Q: What does r2SCAN give for Sc3AgN [Pm-3m]?
A: The atomic volume is 17.3 A^3/atom.

Q: What does r2SCAN+U give for CaNiMoO(PO4)2 [#62]?
A: The per-atom electron population of the occupied Ni(3d) states is 8.2, the barycentre of the filled part of the Ni 3d band referenced to the valence band edge Ev is -3.37 eV, the per-atom electron population of the occupied Mo(4d) states is 3.7, the barycentre of the filled part of the Mo 4d band referenced to the valence band edge Ev is -4.04 eV, the per-atom electron population of the occupied P(3p) states is 1.0 and the barycentre of the filled part of the P 3p band referenced to the valence band edge Ev is -6.92 eV.

Task: estimate the r2SCAN+U result for UWO5 [#17].
Answer: average electron effective mass 10.00 m0

Task: estimate the r2SCAN result for Ba2Pt8Ge [#38].
Answer: partial DOS of Ba 5d states at EF per eV and Ba atom 0.12, partial DOS of Pt 5d states at EF per eV and Pt atom 0.47, partial DOS of Ge 4s states at EF per eV and Ge atom 0.032 and partial DOS of Ge 4p states at EF per eV and Ge atom 0.23

Task: estimate the r2SCAN result for TiRhGa [#194].
Answer: plasma energy ħω_p 3.77 eV, rms electron group velocity at EF 4.95 ×10⁵ m/s, product of electrical resistivity ρ and carrier mean free path λ 18.2 ×10⁻¹⁶ Ω m², lowest plasma frequency ωp 3.05 eV, largest principal plasma frequency 4.08 eV and product of resistivity and electron mean free path along the most favourable axis 15.3 ×10⁻¹⁶ Ω m²

Task: estimate the r2SCAN result for CuPtSbS2 [#36].
Answer: lightness (L*) 70, color coordinate a* 2, b* coordinate in CIELAB colour space 3 and CIE 1976 a,b chroma 3

Q: What does r2SCAN+U give for Cr2(SO4)3 [R-3]?
A: The maximum spin moment within an atomic sphere is 2.43 μ_B.

Task: estimate the r2SCAN shifted to the HSE06 gap result for AgBiZrS4 [#74].
Answer: refractive index at 589 nm for light polarized along a 3.60, refractive index along the b axis at 589 nm 3.56 and c-axis refractive index at 589 nm 3.71

Task: estimate the r2SCAN result for SrAgSi3 [I4mm].
Answer: average Bader charge of Sr 1.41 e, average Bader charge of Ag -0.64 e and average Bader charge of Si -0.26 e

Task: estimate the r2SCAN result for SrCa3 [#25].
Answer: E_form -0.01 eV per atom

Task: estimate the r2SCAN result for La2Pt4AuAl3 [#115].
Answer: ρλ product along the least favorable axis 29.9 ×10⁻¹⁶ Ω m²

Q: What does r2SCAN give for Zr5Ga2Al [I4/mcm]?
A: The magnetic moment is 0.48 Bohr magnetons per atom.

Task: estimate the r2SCAN+U+rVV10 result for YMnCl6 [#5].
Answer: per-atom electron population of the occupied Y(4d) states 1.6, per-atom electron population of the occupied Mn(3d) states 5.1, barycentre of the filled part of the Mn 3d band referenced to the valence band edge Ev -3.98 eV, per-atom electron population of the occupied Cl(3p) states 5.4 and barycentre of the filled part of the Cl 3p band referenced to the valence band edge Ev -2.26 eV

Q: What does r2SCAN+U give for CaV2(PO4)3 [#5]?
A: The per-atom electron population of the occupied V(3d) states is 3.0, the barycentre of the filled part of the V 3d band referenced to the valence band edge Ev is -3.35 eV, the per-atom electron population of the occupied P(3p) states is 1.0, the barycentre of the filled part of the P 3p band referenced to the valence band edge Ev is -6.73 eV, the per-atom electron population of the occupied O(2p) states is 5.0 and the barycentre of the filled part of the O 2p band referenced to the valence band edge Ev is -4.51 eV.

Q: What does r2SCAN give for Mg3CrRh4 [#123]?
A: The electric field gradient (EFG) Vzz at chromium nuclei is -0.21 ×10²¹ V/m², the ηQ(Cr) is 0.00, the abs(CQ) for Cr is 0.765 MHz, the max. NQR freq. (Cr) is 0.382 MHz, the electric field gradient (EFG) Vzz at rhodium nuclei is 2.00 ×10²¹ V/m² and the ηQ(Rh) is 0.71.

Task: estimate the r2SCAN result for La8In [C2/m].
Answer: per-atom electron population of the occupied In(5p) states 2.1 and band center ε_5p − EF of occupied In states -1.33 eV

Q: What does r2SCAN give for A15 V3Ga [Pm-3n]?
A: The logarithmic volume derivative of the magnetic moment is 2.92 and the modulus of hydrostatic compression is 136 GPa.

Task: estimate the r2SCAN result for LiAgNpO5 [#15].
Answer: splitting between the top valence band and the next same-spin band 0.16 eV

Task: estimate the r2SCAN result for CaIn2N2 [#166].
Answer: elastic shear modulus 34.7 GPa, modulus of elasticity 93.6 GPa, Poisson's ratio σ 0.35, mass density 6.28 g/cm³, modulus of hydrostatic compression 103 GPa and Ranganathan–Ostoja-Starzewski anisotropy index 11

Q: What does r2SCAN give for CaLaMg2Ge2 [#164]?
A: The average Bader charge of Ca is 1.26 e, the average Bader charge of La is 1.30 e, the average Bader charge of Mg is 1.40 e and the average Bader charge of Ge is -2.68 e.

Task: estimate the r2SCAN+rVV10 result for Ba2S3 [I41md].
Answer: splitting of the top two valence bands 0.29 eV

Q: What does r2SCAN give for BaRu2B2 [#139]?
A: The abs(CQ) for Ru is 186 MHz, the max. NQR freq. (Ru) is 55.8 MHz, the electric field gradient (EFG) Vzz at boron nuclei is 1.72 ×10²¹ V/m², the ηQ(B) is 0.00, the abs(CQ) for B is 1.69 MHz and the max. NQR freq. (B) is 0.843 MHz.

Task: estimate the r2SCAN+rVV10 result for LiCl2 [#2].
Answer: hole effective mass at 6° from the normal to the ac plane 0.87 m0, hole mass mh at 2 degrees from [101] 4.6 m0 and m* of holes at 28° from the normal to (100) 23 m0

Q: What does r2SCAN give for UOs2 [#194]?
A: The spontaneous magnetization is 0.38 T and the spin polarization at the Fermi level is 12 %.